Calculations on the manganese cadmium selenide MnCdSe2 in P-6m2, #187 (2/2 superlattice) with PBEsol (remark: not the ground state) yield an average DOS within approximately ±0.4 eV of the Fermi level of 0.357 states/eV per atom, a spin polarization near the Fermi level of 0.24 % and a maximum local spin moment of 4.107 Bohr magnetons.

With HSE12s, we obtain for rock salt CdTe in Fm-3m, #225 an average DOS within approximately ±0.4 eV of the Fermi level of 0.345 states/eV per atom.

Calculations on intermetallic Ni2Sn2Al in P-3m1, #164 with LDA yield an average DOS within approximately ±0.4 eV of the Fermi level of 0.481 states/eV per atom.

With r2SCAN, we obtain for CrRu5 in P4/mmm an average DOS within approximately ±0.4 eV of the Fermi level of 1.140 states/eV per atom.

Calculations on the niobium molybdenum sulfide NbMoS4 in R3m, #160 (2/2 superlattice) with r2SCAN+rVV10 yield an average DOS within approximately ±0.4 eV of the Fermi level of 0.358 states/eV per atom.

With HISS, we obtain for CaNi2GeSi in P4/nmm, #129 an average DOS within approximately ±0.4 eV of the Fermi level of 0.352 states/eV per atom.

Calculations on hexagonal MoP with r2SCAN yield an average DOS within approximately ±0.4 eV of the Fermi level of 0.385 states/eV per atom.

With HSEsol, we obtain for the hafnium titanium tungsten nitride HfTiW4N2 in P21/m, #11 (2/2 superlattice) an average DOS within approximately ±0.4 eV of the Fermi level of 0.436 states/eV per atom.

Calculations on intermetallic Y3Ru2Zn in P4/mmm, #123 with r2SCAN (remark: doubtful: the average over energy may be far from the value at the Fermi level itself, and can even change the other way) yield an average DOS within approximately ±0.4 eV of the Fermi level of 0.599 states/eV per atom.

Calculations on intermetallic Ti4CoCuAl4 in P4mm, #99 (2/2 superlattice) with r2SCAN yield an average DOS within approximately ±0.4 eV of the Fermi level of 0.715 states/eV per atom.

Calculations on WC-type MoN with PBEsol yield an average DOS within approximately ±0.4 eV of the Fermi level of 0.542 states/eV per atom.

With AM05, we obtain for the cadmium mercury sulfide CdHgS2 in P4/nmm, #129 (4/4 superlattice) an average DOS within approximately ±0.4 eV of the Fermi level of 0.331 states/eV per atom.

With r2SCAN, we obtain for CoPt2NiAl4 in Pmmm an average DOS within approximately ±0.4 eV of the Fermi level of 0.345 states/eV per atom, a spin polarization near the Fermi level of -6.12 % and a maximum local spin moment of 1.149 Bohr magnetons.

With r2SCAN, we obtain for In2SbAs in P4/mmm, #123 (3/3 superlattice) an average DOS within approximately ±0.4 eV of the Fermi level of 0.491 states/eV per atom.

With WC, we obtain for intermetallic AlGa in Amm2, #38 (3/3 superlattice) an average DOS within approximately ±0.4 eV of the Fermi level of 0.390 states/eV per atom.

With HSE06, we obtain for GdScCu4 in Pmna (2 + 2 superlattice) an average DOS within approximately ±0.4 eV of the Fermi level of 0.551 states/eV per atom, a spin polarization near the Fermi level of 4.00 % and a maximum local spin moment of 7.190 Bohr magnetons.